Computed values

[PBE0-D3(BJ)] gaseous Ag(tfac), tfac: trifluoroacetylacetonato: coordination bond length Ag-O, central atom to ligand = 2.186 angstrom, q(Ag) of the central atom, IAO = 0.77 e, Bader charge of the central Ag atom = 0.73 e
[ωB97X-D3(BJ)] gaseous Ag(OH), name: hydroxosilver: R_Ag–O = 2.014 angstrom